Calculated properties

[r2SCAN+rVV10] clean W(110), reaction [S]* + HfCpCl3 → Cl* + [S]Hf(C5H5)Cl2* (HfCpCl3 = trichloro(cyclopentadienyl)hafnium) at a full inhibitor layer of butanethiol (bound by BuSH → C4H9* + S* + ½ H2; 2.7 per nm²), 1.48 nm² periodic slab model (remark: an unconfirmed saddle): transition-state Hf–S distance (reacting atoms) = 2.80 Å, transition-state Hf–Cl distance (reacting atoms) = 3.28 Å, transition-state Cl–W distance (reacting atoms) = 2.50 Å
[r2SCAN+rVV10] clean Cu(111), reaction [C4H9S]* + Hf(NMe2)4 → NMe2* + [C4H9S]Hf(NMe2)3* (Hf(NMe2)4 = tetrakis(dimethylamido)hafnium) at a full inhibitor layer of diethyl sulfide (bound by Et2S → C4H9S* + ½ H2; 2.7 per nm²), 1.48 nm² periodic slab model: transition-state Hf–S distance (reacting atoms) = 2.75 Å, transition-state Hf–N distance (reacting atoms) = 3.15 Å, transition-state N–Cu distance (reacting atoms) = 2.05 Å